DFT results

NaLi3Cl3Br in Pm-3m by LDA (VWN) (remark: doubtful: it includes the strain energy of another functional's geometry) → mixing enthalpy with respect to Pm-3m Li4Cl3Br and Pm-3m Na4Cl3Br 18.29 meV/atom